With HISS, we obtain for a Si vacancy close to the SiO2/strained Si0.75Ge0.25(001) interface (in-plane lattice constant of Si) (5.0 Å into the Si0.75Ge0.25 from interface 1, at a site bonded to 1 Ge + 3 Si, Fermi level at the VBM of Si0.75Ge0.25, against Si) (remark: one site in one model; not converged with the cell's size; not checked against measurements) a defect formation energy E_f for q = +1 of 3.75 eV and a defect formation energy E_f for q = -1 of 4.52 eV.
With rev-vdW-DF2, we obtain for CH2OH* on Al/Cu-terminated η2-CuAl(001), Miller indices in the b < c < a setting (remark: this method missed its lab check) a formation energy E_f with respect to gaseous CH4, H2O and H2 of 0.33 eV.
With RPBE//rev-vdW-DF2, we obtain for CH3C(CH)NH2 on the (101) face of Al/Cu-terminated θ-CuAl2 (remark: the same calculation in rev-vdW-DF2 missed its lab check) a formation energy E_f with respect to gaseous CH4, NH3 and H2 of 3.73 eV.
Calculations on SiBrCH3 adsorbed on Si/Ti-terminated C54-TiSi2(131) (axes a < b < c) with r²SCAN+rVV10//rev-vdW-DF2 (remark: the same calculation in rev-vdW-DF2 missed its lab check; some starts fell apart, so it may be short-lived) yield a reaction energy of formation from gaseous CH4, SiH4, HBr and H2 of -1.89 eV.